r2SCAN+rVV10 predicts that a surface O atom (bonded to H and Si, and to In of the adsorbate; donating an H bond to O; level with the adsorbate-free surface's top heavy atom) beside intact adsorbed InMe3 on α-quartz SiO₂(101̄0) bearing 7.6 vicinal Si-OH per nm² (coverage 0.76 per nm²) has a r(O-H) of 0.99 Å, a r(O-Si) of 1.62 Å, an O–In bond length to the adsorbate of 2.38 Å and a H···O distance as donor D in D–H···O of 1.62 Å.